Simulation summary

* initially bare Al(111), then modified (added O: 10.9 per nm²), recoil ejection of O from the surface, kick along the outward normal to the O atom, which has 3 O-Al bonds to the surface and lies 0.02 Å below the highest atom, 0.83 nm² cell at 0 K, one trajectory after a recoil of 10.81 eV: r2SCAN molecular dynamics magnetization integrated over the atomic spheres of the O at 57.97 fs 1.28 Bohr magnetons, magnetization integrated over the atomic spheres of the O at 73.2 fs 1.32 Bohr magnetons
* bare α-MoO3(010), recoil ejection of O from the surface, kick along the outward normal to the O atom, which has 2 O-Mo bonds to the surface and lies 1.95 Å below the highest atom, 1.29 nm² cell at 0 K, one trajectory after a recoil of 10.34 eV: r2SCAN molecular dynamics magnetization integrated over the atomic spheres of the O at 4.88 fs 0.00 Bohr magnetons, magnetization integrated over the atomic spheres of the O at 10.13 fs 0.00 Bohr magnetons, magnetization integrated over the atomic spheres of the O at 15.29 fs 0.00 Bohr magnetons, magnetization integrated over the atomic spheres of the O at 22.89 fs 0.85 Bohr magnetons, magnetization integrated over the atomic spheres of the O at 32.34 fs 1.17 Bohr magnetons, magnetization integrated over the atomic spheres of the O at 44.76 fs 1.34 Bohr magnetons
* pristine amorphous HfO2 surface, recoil ejection of O from the surface, 1.19 nm² slab at 0 K, O launched at 11.13 eV along the outward normal from 1.21 Å below the top atom, 3 bonds to substrate Hf, single run: r2SCAN molecular dynamics (remark: a learned potential made the glass) magnetization integrated over the atomic spheres of the O at 59.83 fs 1.30 Bohr magnetons, magnetization integrated over the atomic spheres of the O at 77.35 fs 1.33 Bohr magnetons
* pristine amorphous InGaZnO4 surface, recoil ejection of O from the surface, 1.16 nm² slab at 0 K, O launched at 7.416 eV along the outward normal from 0.38 Å below the top atom, 2 bonds to substrate Ga, single run: r2SCAN molecular dynamics (remark: a learned potential made the glass) magnetization integrated over the atomic spheres of the O at 5.94 fs 0.00 Bohr magnetons, magnetization integrated over the atomic spheres of the O at 13.4 fs 0.00 Bohr magnetons, magnetization integrated over the atomic spheres of the O at 23.64 fs 1.25 Bohr magnetons, magnetization integrated over the atomic spheres of the O at 33.7 fs 1.34 Bohr magnetons, magnetization integrated over the atomic spheres of the O at 49.91 fs 1.44 Bohr magnetons, magnetization integrated over the atomic spheres of the O at 65.3 fs 1.49 Bohr magnetons
* (2×1) O overlayer of 0.5 ML coverage on W(110), O in threefold hollows, recoil ejection of O from the surface, one trajectory, outermost O atom with 3 O-W bonds to the surface given 9.075 eV at 50° from the outward surface normal, random unshadowed azimuth, cell area 1.13 nm², T = 0 K: r2SCAN molecular dynamics magnetization integrated over the atomic spheres of the O at 8.17 fs 0.00 Bohr magnetons, magnetization integrated over the atomic spheres of the O at 20.85 fs 0.88 Bohr magnetons, magnetization integrated over the atomic spheres of the O at 38.23 fs 1.12 Bohr magnetons, magnetization integrated over the atomic spheres of the O at 60.04 fs 1.39 Bohr magnetons, magnetization integrated over the atomic spheres of the O at 77.02 fs 1.46 Bohr magnetons, magnetization integrated over the atomic spheres of the O at 97.14 fs 1.47 Bohr magnetons
* bare hexagonal La2O3(0001), recoil ejection of O from the surface, outward normal impulse on an outermost oxygen atom bound to the surface via 3 lanthanum neighbors, recoil energy 10.56 eV, one trajectory in a 1.20 nm² simulation cell at 0 K: r2SCAN molecular dynamics magnetization integrated over the atomic spheres of the O at 48.08 fs 1.01 Bohr magnetons, magnetization integrated over the atomic spheres of the O at 57.44 fs 1.08 Bohr magnetons